First-principles data

compound  space group  functional  result  lab value
21R-SiC  -  r²SCAN  conduction-band density-of-states effective mass 1.7 m_e; effective density of states in the conduction band at 300 K 5.5e+19 per cm³; energy of the next conduction band above the lowest one 0.25 eV; hole effective mass mh* 1.2 m_e; DOS effective mass m*_DOS (holes) 2.4 m_e; effective density of states for holes at T = 300 K 9.2e+19 per cm³  SiC (4H, P63mc): hole mass = 1 m_e (300 K)
trigonal cesium lithium zirconium chloride (CsLiZrCl6)  #163  r²SCAN+rVV10  conduction-band density-of-states effective mass 12 m_e; effective density of states in the conduction band at 300 K 1.1e+21 per cm³; energy of the next conduction band above the lowest one 0.00 eV; hole effective mass mh* 11 m_e; DOS effective mass m*_DOS (holes) 13 m_e; effective density of states for holes at T = 300 K 1.2e+21 per cm³  -
tetragonal thallium copper nickel fluoride (Tl2CuNiF6)  #123  r²SCAN+U  conduction-band density-of-states effective mass 4.1 m_e; effective density of states in the conduction band at 300 K 2.1e+20 per cm³; separation between the lowest conduction band and the next one of the same spin 3.51 eV; hole effective mass mh* 1.5 m_e; DOS effective mass m*_DOS (holes) 3.0 m_e; effective density of states for holes at T = 300 K 1.3e+20 per cm³  -
tetragonal ZnMnSi4O10  #130  r²SCAN+U  conduction-band density-of-states effective mass 0.55 m_e; effective density of states in the conduction band at 300 K 1e+19 per cm³; separation between the lowest conduction band and the next one of the same spin 0.50 eV; hole effective mass mh* 11 m_e; DOS effective mass m*_DOS (holes) 8.9 m_e; effective density of states for holes at T = 300 K 6.6e+20 per cm³  -
orthorhombic NaGaSeS  #24  r²SCAN+rVV10  conduction-band density-of-states effective mass 0.27 m_e; effective density of states in the conduction band at 300 K 3.4e+18 per cm³; energy of the next conduction band above the lowest one 1.15 eV; hole effective mass mh* 0.71 m_e; DOS effective mass m*_DOS (holes) 0.74 m_e; effective density of states for holes at T = 300 K 1.6e+19 per cm³  -
ZnFeCrO4  Imma  r²SCAN+U  conduction-band density-of-states effective mass 2.7 m_e; effective density of states in the conduction band at 300 K 1.1e+20 per cm³; separation between the lowest conduction band and the next one of the same spin 0.19 eV; energy offset to the CBM of the other spin channel 1.47 eV; hole effective mass mh* 2.1 m_e; DOS effective mass m*_DOS (holes) 1.3 m_e  -
monoclinic cesium calcium fluoride (Cs2Ca3F8)  #12  r²SCAN  conduction-band density-of-states effective mass 0.60 m_e; effective density of states in the conduction band at 300 K 1.2e+19 per cm³; energy of the next conduction band above the lowest one 1.72 eV; hole effective mass mh* 9.3 m_e; DOS effective mass m*_DOS (holes) 11 m_e; effective density of states for holes at T = 300 K 9.4e+20 per cm³  -
monoclinic Rb2Th(SH)2S2  #12  r²SCAN+rVV10  conduction-band density-of-states effective mass 1.7 m_e; effective density of states in the conduction band at 300 K 5.5e+19 per cm³; energy of the next conduction band above the lowest one 0.80 eV; hole effective mass mh* 2.0 m_e; DOS effective mass m*_DOS (holes) 3.8 m_e; effective density of states for holes at T = 300 K 1.8e+20 per cm³  -
K3Ce3HfS8  R-3m  r²SCAN+rVV10  conduction-band density-of-states effective mass 0.62 m_e; effective density of states in the conduction band at 300 K 1.2e+19 per cm³; separation between the lowest conduction band and the next one of the same spin 0.29 eV; energy offset to the CBM of the other spin channel 0.04 eV; DOS effective mass m*_DOS (holes) 17 m_e; effective density of states for holes at T = 300 K 1.8e+21 per cm³  -
monoclinic barium aluminum phosphide (BaAl2P2)  #14  r²SCAN  conduction-band density-of-states effective mass 1.6 m_e; effective density of states in the conduction band at 300 K 5.3e+19 per cm³; energy of the next conduction band above the lowest one 0.00 eV; hole effective mass mh* 1.0 m_e; DOS effective mass m*_DOS (holes) 2.7 m_e; effective density of states for holes at T = 300 K 1.1e+20 per cm³  -
orthorhombic BeCoSi2O6  #72  r²SCAN+U  conduction-band density-of-states effective mass 18 m_e; effective density of states in the conduction band at 300 K 1.9e+21 per cm³; separation between the lowest conduction band and the next one of the same spin 0.43 eV; hole effective mass mh* 7.5 m_e; DOS effective mass m*_DOS (holes) 14 m_e; effective density of states for holes at T = 300 K 1.3e+21 per cm³  -
monoclinic strontium iron nitride (Sr2FeN2)  #12  r²SCAN  conduction-band density-of-states effective mass 2.4 m_e; effective density of states in the conduction band at 300 K 9.3e+19 per cm³; separation between the lowest conduction band and the next one of the same spin 0.04 eV; hole effective mass mh* 2.4 m_e; DOS effective mass m*_DOS (holes) 3.1 m_e; effective density of states for holes at T = 300 K 1.4e+20 per cm³  -
rhombohedral SrZnSbBr  #166  r²SCAN+rVV10  conduction-band density-of-states effective mass 0.34 m_e; effective density of states in the conduction band at 300 K 5e+18 per cm³; energy of the next conduction band above the lowest one 1.67 eV; hole effective mass mh* 0.60 m_e; DOS effective mass m*_DOS (holes) 1.6 m_e; effective density of states for holes at T = 300 K 5.2e+19 per cm³  -
monoclinic RbVOCl4  #5  r²SCAN+rVV10  conduction-band density-of-states effective mass 8.6 m_e; effective density of states in the conduction band at 300 K 6.3e+20 per cm³; energy of the next conduction band above the lowest one 1.35 eV; hole effective mass mh* 3.8 m_e; DOS effective mass m*_DOS (holes) 7.5 m_e; effective density of states for holes at T = 300 K 5.1e+20 per cm³  -
tetragonal cesium magnesium fluoride (Cs2MgF4)  #139  r²SCAN  conduction-band density-of-states effective mass 0.49 m_e; effective density of states in the conduction band at 300 K 8.5e+18 per cm³; energy of the next conduction band above the lowest one 0.21 eV; hole effective mass mh* 3.8 m_e; DOS effective mass m*_DOS (holes) 8.1 m_e; effective density of states for holes at T = 300 K 5.7e+20 per cm³  -
monoclinic potassium gold iodide (KAuI3)  #14  r²SCAN+rVV10  conduction-band density-of-states effective mass 1.1 m_e; effective density of states in the conduction band at 300 K 3e+19 per cm³; energy of the next conduction band above the lowest one 0.00 eV; hole effective mass mh* 0.51 m_e; DOS effective mass m*_DOS (holes) 4.1 m_e; effective density of states for holes at T = 300 K 2.1e+20 per cm³  -